Computed values

Q: What does PBE give for Li2MgIn [Fm-3m]?
A: The density is 3.361 g/cc, the mean distance to the closest neighbouring atom is 2.906 angstrom, the cell length a is 6.712 angstrom and the ⟨d⟩ from the In site to its 8 NNs is 2.906 angstrom.

Q: What does GW (G0W0 from PBE) give for ScAlN2 [P-6m2] (+3% shear strain between [1-100] and [0001])?
A: The calculated electronic band gap is 2.70 eV.

Task: estimate the PBE+D3(BJ) result for ZrReS3Te [P3m1].
Answer: cell length a 3.393 angstrom, cell parameter along the c axis 12.46 angstrom, density 6.701 g/cc, mean distance to the closest neighbouring atom 2.528 angstrom, minimum first-shell coordination distance d_min of Te 2.937 angstrom and longest Te–neighbour distance in the first coordination sphere 2.937 angstrom

Q: What does rigid-ion Morse (force field) give for ordered Ba0.25Ca0.75O [C2/m] ((010) biaxial strain, ε = -2.25%)?
A: The energy relative to the unstrained structure is 8.324 meV atom⁻¹ and the avg. in-plane stress (+ = tension) is -4.042 GPa.

Task: estimate the PBEsol result for Ga3Zn [Pm-3m].
Answer: mean atomic volume 16.8 Å^3/atom

Task: estimate the PET-MAD-S 1.6 (machine-learned potential) result for KCuAgI3 [Pmm2] (remark: without LO-TO splitting).
Answer: highest-frequency Γ mode without LO–TO splitting 137 cm^-1

Task: estimate the GFN1-xTB (tight binding) result for InB3As4 [R3m] (3 GPa).
Answer: mean atomic volume 14.9 Å^3/atom

Q: What does PBEsol give for Ta3Sn [Pm-3n] (+2.4% biaxial strain in the (001) plane)?
A: The density is 14.63 g/cc, the mean distance to the closest neighbouring atom is 2.698 angstrom, the minimum first-shell coordination distance d_min of Ta is 2.584 angstrom, the longest Ta–neighbour distance in the first coordination sphere is 3.289 angstrom and the (001) out-of-plane strain is -1.797 %.

Task: estimate the PBEsol result for Cs2Ag4Cl4IBr [Pm] (-2.4% [001] uniaxial strain).
Answer: longest Ag–neighbour distance in the first coordination sphere 2.914 angstrom and mean transverse normal strain 0.637 %

Task: estimate the PBE+D3(BJ) result for Au2AgIn2 [P3m1].
Answer: cell length a 3.046 angstrom, cell parameter along the c axis 25.16 angstrom, density 12.02 g/cc, mean distance to the closest neighbouring atom 2.951 angstrom, minimum first-shell coordination distance d_min of Au 2.855 angstrom and longest Au–neighbour distance in the first coordination sphere 3.065 angstrom

Task: estimate the HSE06 result for Ba2ZrTiO6 [P4/mmm].
Answer: calculated lowest direct bandgap 3.793 eV

Task: estimate the PBEsol result for Fe3Ni3Si2 [Pmmm].
Answer: average DOS within approximately ±0.2 eV of the Fermi level 0.663 states/eV per atom, spin polarization near the Fermi level -55.87 % and largest local magnetic moment (spin contribution) 2.134 μ_B